## Al2PAs (P-4m2), -2% biaxial strain in the (110) plane
PBEsol+D3 results
strain-induced change in total energy: 6.476 meV atom⁻¹
avg. in-plane stress (+ = tension): -2.457 GPa

## Ca3PIBr2 (P4/mmm)
PBEsol results
θD^el: 278.7 K

## CdIn2S4 (cadmium indium sulfide) (I-42m), +1.5% shear strain between [001] and [100]
r2SCAN+SOC results
calculated lowest direct bandgap: 1.777 eV
measured: unstrained CdIn2S4 (Fd-3m): smallest direct gap 2.62 eV (300 K, absorption)

## Mg-Pd-Cd compound MgPd2Cd3 (P6/mmm), on the lattice of MgPd2Zn3
HSEsol results
calculated energy gap: 0.00 eV

## RbLiZrF6 (rubidium lithium zirconium fluoride) (P312)
r2SCAN results
crystal density: 3.198 g/cm3
average nearest-neighbor distance: 2.109 Å
unit cell dimension a: 5.412 Å
length of lattice vector c: 6.093 Å
mean Rb-site bond distance (CN = 6): 2.824 Å

## AlGaAsSb (R3m)
PET-OMAD-S (machine-learned potential) results
K0: 54 GPa

## Mg2B (magnesium boride) (P-3m1)
OFR2 results
electronic density of states near the Fermi level (within about 0.2 eV): 0.286 states/eV per atom

## TaF4 (tantalum fluoride) (I4/mmm), -3% biaxial strain in the (001) plane
r2SCAN+D3(BJ) results
remark: doubtful; without LO-TO splitting
maximum zone-center phonon frequency (no LO-TO splitting): 643 cm⁻¹

## Mn-Ir-Al compound MnIr2Al (Fm-3m), on the lattice of MnCo2Al
HSE06 results
calculated energy gap: 0.00 eV

## Ga4P3Sb (P-43m)
r2SCAN+SOC results
calculated energy gap: 0.63 eV

## In2ZrCl6 (indium zirconium chloride) (P-3m1)
rVV10 results
remark: without LO-TO splitting
maximum zone-center phonon frequency (no LO-TO splitting): 321 cm⁻¹

## V-Co-Ir compound V3CoIr2 (C2/m)
MACE-MPA-0 (machine-learned potential) results
remark: doubtful: the cell and its end members may not have kept one structure
formation energy referenced to the P4/mmm phases of VIr and VCo: -23.85 meV atom⁻¹